According to transition-state theory on r2SCAN+rVV10, the reaction C10H23Si* + H2 → C10H24Si + H* at a full inhibitor layer of (dimethylamino)dimethyl(octyl)silane (bound by SiMe2(nOct)(NMe2) + H* → SiC10H23* + C2H7N; 2.7 per nm²) on a-Al2O3 slab with 7.2 surface OH per nm² (in-plane cell area 1.11 nm², pressure of the gas 10 Pa) (remark: this method missed its lab check on layers' densities and losses; a lower path may exist; crowded by its periodic images; includes a surface proton's move; one patch of a glass that a learned potential made; other bonds change too; the loss may only thin the layer; the slab has a lower form; with estimated vibrations) has a lg(r_net / s⁻¹) per site, competing pathways excluded, T = 150 °C of -24.9, a lg(r_net / s⁻¹) per site, competing pathways excluded, T = 250 °C of -19.7, a lg(r_net / s⁻¹) per site, competing pathways excluded, T = 350 °C of -16.2 and a lg(r_net / s⁻¹) per site, competing pathways excluded, T = 450 °C of -13.6.
At the transition-state theory on optB88-vdW//r2SCAN+rVV10 level, the reaction [C6H6N]* + HfCl4 → Cl* + [C6H6N]HfCl3 at a full inhibitor layer of aniline (bound by aniline + OH* → C6H6N* + H2O; 4.9 per nm²), less one molecule per cell, on ZnO(0001) (wurtzite, hydroxylated, bridging OH 5.6/nm²) (in-plane cell area 1.44 nm², pressure of the gas 10 Pa) (remark: not checked against measurements; from a constrained structure, not a true saddle; in the adsorbed product the ligand only bridges to the surface; the constraint may raise the top; the polar slab has an unscreened field; with estimated vibrations) shows a lg(r_net / s⁻¹) per site, competing pathways excluded, T = 150 °C of -8.9, a lg(r_net / s⁻¹) per site, competing pathways excluded, T = 250 °C of -7.4 and a lg(r_net / s⁻¹) per site, competing pathways excluded, T = 350 °C of -6.4.
According to transition-state theory on optB88-vdW//r2SCAN+rVV10, the reaction Ru(tmm)(CO)3 → Ru(tmm)(CO)2* + CO* (Ru(tmm)(CO)3 = tricarbonyl(trimethylenemethane)ruthenium) at a full inhibitor layer of dichlorodimethylsilane (bound by SiMe2Cl2 → SiC2H6Cl* + Cl*; 1.7 per nm²) on clean TiN(100) (in-plane cell area 1.78 nm², pressure of the gas 10 Pa) (remark: not checked against measurements; a higher saddle may lie on the way; its electronic state is in doubt; no saddle was found; the product can fall back, so it assumes a further step that takes 1 s; the products lie above the transition state; with estimated vibrations) has a lg(r_net / s⁻¹) per site, competing pathways excluded, T = 150 °C of -10.8, a lg(r_net / s⁻¹) per site, competing pathways excluded, T = 250 °C of -10.9 and a lg(r_net / s⁻¹) per site, competing pathways excluded, T = 350 °C of -11.3.
At the transition-state theory on r2SCAN+rVV10 level, the reaction MoO2(acac)2 → MoO(acac)2* + O* (MoO2(acac)2 = bis(acetylacetonato)dioxomolybdenum) at a full inhibitor layer of acetic acid (bound by AcOH → C2H3O2* + ½ H2; 7.4 per nm²), less one molecule per cell, on bare tungsten(110) (in-plane cell area 1.48 nm², pressure of the gas 10 Pa) (remark: not checked against measurements; from a constrained structure, not a true saddle; its electronic state is in doubt; the inhibitors move aside, over an unknown barrier; the product can fall back, so it assumes a further step that takes 1 s; with estimated vibrations) shows a lg(r_net / s⁻¹) per site, competing pathways excluded, T = 150 °C of -10.2, a lg(r_net / s⁻¹) per site, competing pathways excluded, T = 250 °C of -9.4 and a lg(r_net / s⁻¹) per site, competing pathways excluded, T = 350 °C of -9.3.